When ordered In0.25Al0.75As0.5P0.5 (space group C2, No. 5) is calculated with GGA-PBEsol, the average distance from P to its 4 nearest neighbors is 2.418 Å and the average distance from As to its 4 nearest neighbors is 2.493 Å.

We ran r²SCAN on a neutral O vacancy defect (site 1 of 2) in ordered Ga1.5Al0.5O3 (space group R3, No. 146) (supercell size: 40 atoms, reference: pure elements) and found that its energy of formation is 5.71 eV.